Simulation summary

We ran PBE on the (001) surface of orthorhombic NaTaO3 [Pnma] (11.1 Å film) and found that its ionization energy is 6.26 eV. We ran HSE06@PBE on M'-type yttrium orthotantalate (010) (film 10.8 angstroms in thickness) and found that its ionization energy is 8.84 eV. When the (001) surface of rock-salt HfN [Fm-3m] (11.3 Å film) is calculated with PBE, the density of states within about 0.2 eV of the Fermi level is 0.325 states/eV per atom. When a (111) surface slab of diiridium phosphide (~10 Å thick) is calculated with optB88-vdW, the density of states within about 0.2 eV of the Fermi level is 0.334 states/eV per atom.